First-principles data

MoN2Zn (space group P6_3/mmc, hexagonal), carriers: electrons / HSE06 with spin-orbit coupling where it matters, over all directions / effective mass of electrons 0.53 m_0
AgInSe3Zn (space group Cm, monoclinic) / r²SCAN+rVV10, without spin-orbit coupling, over all directions / effective mass of electrons 0.09 m_0
AlCa3Sb3 (space group Pnma, orthorhombic) / r²SCAN+rVV10, without spin-orbit coupling, over all directions / effective mass of electrons 0.32 m_0
FNbO4Zr (space group P222_1, orthorhombic) / r2SCAN / effective mass of electrons 1.78 m_0
NbO4Si (space group I4_1/amd, tetragonal) / r²SCAN, without spin-orbit coupling, over all directions / effective mass of electrons 2.98 m_0
Mg3Mo4Na2O16 (space group P1, triclinic) / r²SCAN, without spin-orbit coupling, over all directions / effective mass of electrons 36.09 m_0
InPS4 (space group I-4) / r2SCAN / effective mass of electrons 0.68 m_0
CaO4Rh2 (space group Pnma, orthorhombic) / r²SCAN+rVV10, without spin-orbit coupling, over all directions / effective mass of electrons 1.12 m_0
GaS (space group R-3m, rhombohedral) / r2SCAN / effective mass of electrons 0.49 m_0
ZnGa4Sb4Te (space group R3m), carriers: electrons / HSE06 with spin-orbit coupling where it matters, over all directions / effective mass of electrons 0.12 m_0
Bi2Ge2Se5 (space group P-3m1, trigonal) / r²SCAN+rVV10, without spin-orbit coupling, over all directions / effective mass of electrons 0.21 m_0
ordered Ga0.5Al0.5Te (space group P-6m2, hexagonal) / HSE06 with spin-orbit coupling where it matters, over all directions / effective mass of electrons 0.45 m_0